Within r²SCAN with semicore states, an O atom (bonded to 2 In and 2 Zn at 1.89 to 2.17 Å) in amorphous In-Ga-Zn-O (In:Ga:Zn = 4:1:1) (pristine, quenched model 1) (remark: such values missed their lab check; a learned potential made the glass) is found to have a ¹⁷O C_Q of 2.44 MHz.